MgZnO2(11-20) [R-3m, #166], slab thickness = 4.5 Å | r2SCAN+D3(BJ)-ATM | E_surf 2.41 J m-2
GaAl2P3(11-20) [P3m1, #156], slab thickness = 5.8 Å | PBEsol | E_surf 1.01 J m-2
MgGeN2 (magnesium germanium nitride) [R-3m, #166], (10-10) surface, slab thickness = 4.3 Å | PET-OMat-S (machine-learned potential) | E_surf 2.08 J m-2
hcp nickel(10-10), slab thickness = 6.4 Å | vdW-DF-cx (remark: doubtful: it includes the strain energy of another functional's geometry) | E_surf 2.83 J m-2 [experiment: Ni (Fm-3m): mean surface energy 2.28 J/m² (solid-vapor surface)]
CaZn2Sb2(10-11) [P-3m1, #164], slab thickness = 3.5 Å | r2SCAN (remark: doubtful: it includes the strain energy of another functional's geometry) | E_surf 0.44 J m-2
Co [Fd-3m], (001) surface, 7.6 Å film | MEAM (force field) | E_surf 2.06 J m-2 [experiment: Co (Fm-3m): mean surface energy 1.95 J/m² (solid-vapour, near melting point)]
K5AuSb2(10-10) [R-3m, #166], slab thickness = 6.9 Å | PBE | E_surf 0.34 J m-2
CaSrO4(100) [I422, #97], slab thickness = 12.1 Å | r2SCAN+D3(BJ) | E_surf 1.27 J m-2